Simulation summary

formula  space group  case  theory  remark  quadrupole coupling eQVzz/h of ⁶⁹Ga [MHz]  net spin on the atom (in its Voronoi cell) [electrons]
wurtzite gallium nitride  P6<sub>3</sub>mc  ruthenium-on-gallium substitution, charge -1, spin 2, about Cs symmetry, nucleus: Ga with 4 N at 1.95 Å, 5.22 Å from the atom with the most spin  PBEsol on HSE06 geometries  the ground state is unsure  -0.73  0.004